First-principles data

Crystal  Symmetry  System  Method  Remark  Result
HfO₂  Pca2₁  complex formed by Hf-site Y and O-site C, charge 0, spin 1/2, on the O site with 4 Hf at a mean 2.18 Å, about C1 symmetry, nucleus: O with 1 C at 1.44 Å and 4 Hf at 2.16 to 2.74 Å, 1.44 Å from the atom with the most spin  r²SCAN on HSE06 geometries  the electron may be partly the host's own; in a test radical the isotropic part was over 25% off the all-electron value  isotropic part of the ¹⁷O hyperfine tensor -21.8 MHz; A_dip(¹⁷O) (A∥ = A_iso + 2A_dip) -16.9 MHz
corundum (Al₂O₃)  -  complex formed by the Cu interstitial and Al-site Ca, charge +2, spin 1, about C1 symmetry, nucleus: O with 1 Cu at 1.92 Å and 4 Al at 1.93 to 2.13 Å, 1.92 Å from the atom with the most spin  HSE06 hybrid DFT  -  isotropic part of the ¹⁷O hyperfine tensor -18.7 MHz; A_dip(¹⁷O) (A∥ = A_iso + 2A_dip) -14.6 MHz; C_Q(¹⁷O) -3.33 MHz; EFG asymmetry parameter η 0.89; Voronoi spin population of the atom 0.153 electrons; site-projected net spin of s character (PAW sphere) 0.006 electrons